Simulation summary

According to r2SCAN+rVV10, the ligand transfer O* + PF5 → O-PF4* + F*, which hands F to a top Si atom (originally bonded to 4 O) on amorphous SiO2 at a free-OH density of 1.4 nm⁻² (surface unit cell of 1.45 nm²) (remark: not checked against measurements; one patch of a glass that a learned potential made; the site is in a strained three-membered ring; the surface is metastable, as it has a lower form) has an activation energy Ea, referenced to the adsorbed state of 0.39 eV, a relative energy of the transition state, with the separated reactants as zero of -0.23 eV and an overall barrier height, max(Ej − Ei) for state j after state i of 0.39 eV.

According to rev-vdW-DF2//r2SCAN+rVV10, the reaction Br* + H* → HBr(g) (recombinative desorption) at the two atoms of the upper terrace's last dimer (Si-Br and Ge-H) on otherwise clean Si(001)-(2×1) with rebonded SB step edges (surface cell area 4.73 nm²) (remark: r2SCAN+rVV10 missed its lab check on barriers; a structure isn't fully relaxed; no saddle was found; other bonds change too; the steps were kept buckled, though a level form with spins is lower in some methods) has a ΔE‡ of 2.13 eV and an overall activation energy, largest rise from any state to a later one, with desorption included of 2.13 eV.

At the HSE06-D3(BJ)//r2SCAN+rVV10 level, the reaction NH3(g) → NH2* + H* (dissociative adsorption) at neighbouring atoms of two dimers in one row (bare Si and bare Si) on clean (001) surface of silicon with 2×1 periodicity (surface cell area 2.36 nm²) (remark: r2SCAN+rVV10 missed its lab check on barriers; a state with two lone dangling bonds may have a lower, spin-polarized form) shows an Ea (relative to the adsorbed state) of 1.05 eV, a ΔE‡ measured from the infinitely separated reactants of -0.61 eV and an activation energy for the back reaction of 1.42 eV.

At the HSE06-D3(BJ)//r2SCAN+rVV10 with a CCSD(T) cluster correction level, the reaction N-Zr(NH2)(NMe2)2* + NH3 → N-Zr(NH2)2(NMe2)* + HNMe2 (co-reactant's ligand exchange; following N-H* + Zr(NMe2)4 → N-Zr(NMe2)3* + HNMe2 and then N-Zr(NMe2)3* + NH3 → N-Zr(NH2)(NMe2)2* + HNMe2; the grafted Zr is bonded to one NH and one NH2 of the surface) on β-Si3N4(0001) with respective NH2 and NH surface densities of 6.0 and 6.0 nm⁻² (1.50 nm² surface cell) (remark: r2SCAN+rVV10 missed its lab check on barriers) shows a forward barrier from the adsorbed state of 0.97 eV, an energy of the activated complex with the isolated reactants taken as zero of 0.43 eV, an E(TS) − E(adsorbed products) of 0.85 eV and an overall activation energy (maximum energy increase from any state to any later state, including desorption) of 1.00 eV.

According to rev-vdW-DF2//r2SCAN+rVV10, the etch step (*Ge)SiBr3 + HF(g) + H2O(g) → *GeH + H2O(g) + SiBr3F(g) (HF breaking the last Si-Ge back bond, with H2O as the proton's relay) on slab of Ge(111) whose top-layer atoms are each capped with one H (1.25 nm² supercell) (remark: r2SCAN+rVV10 missed its lab check on barriers; a higher saddle may lie on the way; the saddle covers only a later part of the step) has a forward barrier from the adsorbed state of 1.58 eV and a transition-state energy minus the sum of the isolated reactant energies of 0.81 eV.

At the r2SCAN+rVV10 level, the reaction O-H* + Ti(OEt)4 → O-Ti(OEt)3* + EtOH (first ligand exchange) on (0001) surface of α-Al2O3, hydroxylated with 15.3 bridging OH per nm² (1.37 nm² surface cell) (remark: this method missed its lab check on barriers) shows a forward barrier from the adsorbed state of 0.42 eV, an energy of the activated complex with the isolated reactants taken as zero of -1.23 eV, an E(TS) − E(adsorbed products) of 0.63 eV and an overall activation energy (maximum energy increase from any state to any later state, including desorption) of 0.94 eV.

According to ωB97M-V//r2SCAN+rVV10, the reaction Ga(CH3)3(g) + NH2* → NH(Ga(CH3)2)* + CH4(g) (exchange with a surface group; the two bonds swap partners) at a surface Al atom on otherwise bare AlN(10-10) (adjacent N-H group, surface supercell of 1.23 nm²) (remark: not checked against measurements; other bonds change too; the reference surface relaxed to a lower form; the surface rearranged as it relaxed) has an activation energy referenced to an intermediate of 1.94 eV, a ΔE‡ measured from the infinitely separated reactants of -1.15 eV and a barrier for the back reaction out of an intermediate of 1.70 eV.

According to HSE06-D3(BJ)//r2SCAN+rVV10, the reaction O-Ti(NMe2)3* + O3 → O-Ti(NMe2)2(NMeCH2-OOOH)* (oxidant's insertion; following O-H* + Ti(NMe2)4 → O-Ti(NMe2)3* + HNMe2; the grafted Ti is bonded to one O of the surface) on hydroxylated anatase TiO2(001) with 4.7 terminal OH/nm² (surface cell area 1.28 nm²) (remark: not checked against measurements; an electron probably moves on adsorption; one determinant describes ozone poorly; the starting surface has a lower form; the surface has already gained unpaired spins) has an Ea (relative to the adsorbed state) of 0.54 eV and an overall kinetic barrier (largest cumulative energy climb between any state and a later one) of 0.54 eV.

At the r2SCAN+rVV10 level, the reaction Si-O + H2S → Si-SH + H-O of one molecule with one Si-O bond in amorphous La2Si2O7 (at one 1.66 Å bond picked as typical, with the attacked Si bonded to 4 O, and the leaving O to 2 Si at an angle of 118° to the bond) (remark: barely checked against measurements; a learned potential made the glass; other bonds change too; probably about 0.2 eV too low, to judge by coupled cluster on molecules; the search is unsure in glasses with a metal; the highest of 2 saddles; includes the molecule's move from another atom, where it may react more easily; a higher saddle may lie on the way) shows an Ea (from the molecule's lowest state next to the bond) of 1.01 eV.

At the rev-vdW-DF2//r2SCAN+rVV10 level, the reaction Zn(C2H5)2(g) + H* → ZnC2H5* + C2H6(g) (exchange with a surface group; the molecule's C atom bonds to the surface group's H atom, and the rest of the molecule stays on the surface) at a surface P atom on H/In0.5Ga0.5P(001)-(2×2) (every dimer carrying one H, 1.28 nm² lateral cell) (remark: not checked against measurements; one random arrangement of the alloy) shows a forward barrier from the adsorbed state of 0.75 eV, an energy of the activated complex with the isolated reactants taken as zero of 0.12 eV, an E(TS) − E(adsorbed products) of 1.43 eV and an overall activation energy (maximum energy increase from any state to any later state, including desorption) of 0.75 eV.

According to r2SCAN+rVV10, the reaction Al-O + NH3 → Al-NH2 + H-O of one molecule with one Al-O bond in amorphous Al3O3N (at one 1.78 Å bond picked for a low transition state and for a low product, with the attacked Al bonded to 4 O and 1 N, and the leaving O to 3 Al at angles of 131° and 134° to the bond) (remark: barely checked against measurements; a learned potential made the glass; other bonds change too; probably about 0.2 eV too low, to judge by coupled cluster on molecules; the search is unsure in glasses with a metal; includes the molecule's move from another atom, where it may react more easily; the attacked bond doesn't fully break) has an Ea (from the molecule's lowest state next to the bond) of 0.72 eV.

At the HSE06-D3(BJ)//r2SCAN+rVV10 level, the reaction O-H* + SiH3(NiPr2) → O-SiH3* + HNiPr2 (first ligand exchange) on hydroxylated (0001) surface of hexagonal La2O3 with 10.0 OH groups per nm² (surface cell area 1.20 nm²) (remark: r2SCAN+rVV10 missed its lab check on barriers; a higher saddle may lie on the way) shows an Ea (relative to the adsorbed state) of 0.26 eV, a ΔE‡ measured from the infinitely separated reactants of -0.84 eV, a reverse activation barrier measured from the adsorbed final state of 0.90 eV and an overall activation energy, largest rise from any state to a later one, with desorption included of 0.53 eV.